| Compound | Space group | Case | Theory | Remark | Result |
|---|---|---|---|---|---|
| orthorhombic HfTa$_{2}$Ge$_{6}$ (hafnium tantalum germanide) | C222, orthorhombic | (001) slab, 20.5 Å film | DFT (PBEsol) | - | density of states within about 0.2 eV of the Fermi energy 0.480 states/eV per atom |
| Sr2MnO4 | I4/mmm | - | AM05 | not the ground state; doubtful | density of states within about 0.2 eV of the Fermi energy 0.147 states/eV per atom; spin polarization around the Fermi energy 99.45 % |
| trigonal HfTi$_{2}$N$_{3}$ (hafnium titanium nitride) | P$\bar{3}$m1, trigonal | - | AM05 | - | density of states within about 0.2 eV of the Fermi energy 0.348 states/eV per atom |
| HfSeTe | P3m1 | sheet, 2 layers | vdW-DF-C09 | - | density of states within about 0.2 eV of the Fermi energy 0.203 states/eV per atom |